DFT results

## LaIrZn in #189
PBEsol results
enthalpy of formation: -0.55 eV atom⁻¹